Calculated properties

tetragonal Zn2SeS [P-4m2, tetragonal] was studied in PET-OMAD-S+D3(BJ) (machine-learned potential), where its mixing enthalpy with respect to F-43m ZnSe and F-43m ZnS equals 8.193 meV per atom.